DFT results

Task: estimate the LDA (VWN) result for Janus SnSSe (P3m1 ordering, 50% unlike pairs) (remark: doubtful: it includes the strain energy of another functional's geometry).
Answer: energy relative to the P3m1 order with 20% unlike pairs 2.287 meV/atom

Task: estimate the RPBE result for MgCdZn2O4 (space group P3m1) (P3m1 order with 10% unlike pairs) (remark: doubtful: it includes the strain energy of another functional's geometry).
Answer: energy relative to the P3m1 order with 20% unlike pairs -0.079 meV/atom